First-principles data

Fe$_{2}$Si$_{2}$Y (I4/mmm), Sb-on-Si substitution (Sb$_{\mathrm{Si}}$), 1 out of 10; DFT (LDA) (remark: doubtful: it includes the strain energy of another functional's geometry); substitution energy: 1.44 eV
Bi$_{3}$SbTe$_{6}$ (Cm), two-dimensional (2D) nanosheet, 1-layer slab; PBEsol+D3; ionization energy: 5.24 eV
Hg4Se3Te (P3m1), Bi substituting for Hg (site 1 of 4), 1 in 16; WC (remark: doubtful: it includes the strain energy of another functional's geometry); substitution energy: 1.11 eV
(11$\bar{2}$0)-oriented ReRu surface (R$\bar{3}$m), thickness t = 9.5 Å; PET-OMAD-S (machine-learned potential); surface energy: 3.25 J/m²
P$_{2}$S$_{3}$Y$_{4}$ (P$\bar{4}$3m); DFT-PBE; formation energy: -1.38 eV per atom
ReVS₃Te (Pmn2₁), atomically thin sheet, 2 layers; DFT (LDA) (remark: doubtful); electron affinity: 4.02 eV
(010)-oriented CoTe$_{2}$ surface (Pnnm), thickness t = 15.5 Å; DFT-PBEsol; density of states within about 0.2 eV of the Fermi level: 0.509 states/eV per atom
(110)-oriented O$_{2}$Si surface (I$\bar{4}$), thickness t = 6.3 Å; DFT-PBE; mean distance to the nearest neighbour: 1.598 Å; distance between the film's outermost nuclei: 5.774 Å; shortest distance between two atoms: 1.533 Å
(010)-oriented CN$_{2}$Nb$_{2}$Ta surface (Immm), thickness t = 8.8 Å; vdW-DF-cx; calculated band gap: 0.00 eV
ordered CdS$_{0.5}$Se$_{0.5}$ (P3m1), neutral Se vacancy (V$_{\mathrm{Se}}$), relative to the pure elements, supercell of 36 atoms; DFT-PBE (remark: doubtful: it includes the strain energy of another functional's geometry); formation energy: 1.88 eV
Na4IrO4 (I4/m), (001) surface, 9.4 Å film; DFT-PBEsol; mean distance to the nearest neighbour: 2.078 Å; distance between the film's outermost nuclei: 7.065 Å; shortest distance between two atoms: 1.911 Å
VF2 (P42/mnm), neutral F vacancy, 24-atom cell; DFT-PBE; mean outward shift of the defect site's first shell of neighbours: -0.087 Å; largest shift of a host atom: 0.112 Å
AlGaO$_{6}$Sc$_{2}$ (R3); DFT-PBEsol; electron effective mass: 0.70 electron masses
(010)-oriented NiPdSi$_{2}$ surface (Pmn2$_{1}$), thickness t = 5.4 Å; DFT-PBEsol; work function: 4.96 eV
Ba$_{2}$LaNbO$_{6}$ (C2/m); DFT-PBEsol; lattice constant a: 10.46 Å; lattice constant b: 6.051 Å; lattice constant c: 6.143 Å; density: 6.288 g/cm³; mean distance to the nearest neighbour: 2.173 Å; β of the conventional cell: 125.1 °
CuPt-ordered In$_{0.5}$Ga$_{0.5}$Sb (R3m), neutral Sb vacancy (V$_{\mathrm{Sb}}$) (next to 1 Ga and 3 In), relative to the pure elements, supercell of 28 atoms; WC (remark: doubtful: it includes the strain energy of another functional's geometry); formation energy: 1.72 eV